compound & case & method & remark & result \\
\hline
gaseous MoO2Cl2(SMe2) & name: dichloro(dimethyl sulfide)dioxomolybdenum & binary-encounter-Bethe (BEB) theory on G0W0 levels//ωB97X-D3(BJ) & not checked against measurements & peak total electron-impact ionization cross section 24.1 Å²; electron energy at the peak of the ionization cross section 75 eV \\
gaseous ZnEt(SMe) & name: ethyl(methanethiolato)zinc & binary-encounter-Bethe (BEB) theory on G0W0 levels//ωB97X-D3(BJ) & this method missed its lab check & peak total electron-impact ionization cross section 16.6 Å² \\
gaseous Si(iBu)Cl3 & name: trichloro(isobutyl)silane & binary-encounter-Bethe (BEB) theory on G0W0 levels//ωB97X-D3(BJ) & this method missed its lab check & peak total electron-impact ionization cross section 24.3 Å² \\
gaseous MnOF & name: fluorooxomanganese & binary-encounter-Bethe (BEB) theory on G0W0 levels//ωB97X-D3(BJ) & not checked against measurements; spin-contaminated & peak total electron-impact ionization cross section 6.39 Å²; electron energy at the peak of the ionization cross section 108 eV \\
gaseous MnCp(CO)2(NH3) & name: amminedicarbonyl(cyclopentadienyl)manganese & binary-encounter-Bethe (BEB) theory on G0W0 levels//ωB97X-D3(BJ) & not checked against measurements & peak total electron-impact ionization cross section 26.7 Å²; electron energy at the peak of the ionization cross section 82 eV \\
gaseous 2-C4F8 & name: (E)-octafluoro-2-butene & binary-encounter-Bethe (BEB) theory on G0W0 levels//ωB97X-D3(BJ) & this method missed its lab check & peak total electron-impact ionization cross section 14.9 Å² \\
gaseous HfCl(NMe2)3 & name: chlorotris(dimethylamido)hafnium & binary-encounter-Bethe (BEB) theory on G0W0 levels//ωB97X-D3(BJ) & not checked against measurements & peak total electron-impact ionization cross section 34.4 Å²; electron energy at the peak of the ionization cross section 72 eV \\
gaseous MoO2Cl2(AsH3) & name: (arsine)dichlorodioxomolybdenum & binary-encounter-Bethe (BEB) theory on G0W0 levels//ωB97X-D3(BJ) & not checked against measurements & peak total electron-impact ionization cross section 18.9 Å²; electron energy at the peak of the ionization cross section 74 eV \\
gaseous Y(SH) & name: (sulfanyl)yttrium & binary-encounter-Bethe (BEB) theory on G0W0 levels//ωB97X-D3(BJ) & not checked against measurements & peak total electron-impact ionization cross section 11.4 Å²; electron energy at the peak of the ionization cross section 48 eV \\
gaseous Zr(SMe)4 & name: tetrakis(methanethiolato)zirconium & binary-encounter-Bethe (BEB) theory on G0W0 levels//ωB97X-D3(BJ) & not checked against measurements & peak total electron-impact ionization cross section 34.4 Å²; electron energy at the peak of the ionization cross section 64 eV \\
gaseous NbCl5(OMe2) & name: pentachloro(dimethyl ether)niobium & binary-encounter-Bethe (BEB) theory on G0W0 levels//ωB97X-D3(BJ) & not checked against measurements & peak total electron-impact ionization cross section 29.9 Å²; electron energy at the peak of the ionization cross section 71 eV \\
gaseous AlHCl2 & name: dichlorohydridoaluminium & binary-encounter-Bethe (BEB) theory on G0W0 levels//ωB97X-D3(BJ) & this method missed its lab check & peak total electron-impact ionization cross section 9.88 Å² \\
gaseous Ge(OH)(iPr-amd) & name: (N,N'-diisopropylacetamidinato)(hydroxo)germanium & binary-encounter-Bethe (BEB) theory on G0W0 levels//ωB97X-D3(BJ) & this method missed its lab check & peak total electron-impact ionization cross section 32.6 Å² \\
gaseous SnClI3 & name: chlorotriiodotin & binary-encounter-Bethe (BEB) theory on G0W0 levels//ωB97X-D3(BJ) & this method missed its lab check & peak total electron-impact ionization cross section 23.2 Å² \\
gaseous SnCl(OEt) & name: chloro(ethoxo)tin & binary-encounter-Bethe (BEB) theory on G0W0 levels//ωB97X-D3(BJ) & this method missed its lab check & peak total electron-impact ionization cross section 15.4 Å² \\
gaseous TaCl5(OH2) & name: aquapentachlorotantalum & binary-encounter-Bethe (BEB) theory on G0W0 levels//ωB97X-D3(BJ) & not checked against measurements & peak total electron-impact ionization cross section 24.1 Å²; electron energy at the peak of the ionization cross section 70 eV \\
gaseous Co(CO)2(NO)(thf) & name: dicarbonyl(nitrosyl)(tetrahydrofuran)cobalt & binary-encounter-Bethe (BEB) theory on G0W0 levels//ωB97X-D3(BJ) & not checked against measurements; spin-contaminated & peak total electron-impact ionization cross section 25.9 Å²; electron energy at the peak of the ionization cross section 90 eV \\
gaseous Al(SH)3 & name: tris(sulfanyl)aluminium & binary-encounter-Bethe (BEB) theory on G0W0 levels//ωB97X-D3(BJ) & this method missed its lab check & peak total electron-impact ionization cross section 15.5 Å² \\
gaseous SnCl3(NiPr2) & name: trichloro(diisopropylamido)tin & binary-encounter-Bethe (BEB) theory on Hartree-Fock orbitals with an ωB97M-V threshold & this method missed its lab check & peak total electron-impact ionization cross section 29.2 Å² \\
gaseous BI & name: boron monoiodide & binary-encounter-Bethe (BEB) theory on G0W0 levels//ωB97X-D3(BJ) & this method missed its lab check & peak total electron-impact ionization cross section 7.51 Å² \\
gaseous HfCpBr2 & name: dibromo(cyclopentadienyl)hafnium & binary-encounter-Bethe (BEB) theory on G0W0 levels//ωB97X-D3(BJ) & not checked against measurements & peak total electron-impact ionization cross section 25.2 Å²; electron energy at the peak of the ionization cross section 64 eV \\
gaseous CF3CHF & name: 1,2,2,2-tetrafluoroethyl radical & binary-encounter-Bethe (BEB) theory on G0W0 levels//ωB97X-D3(BJ) & this method missed its lab check & peak total electron-impact ionization cross section 8.13 Å² \\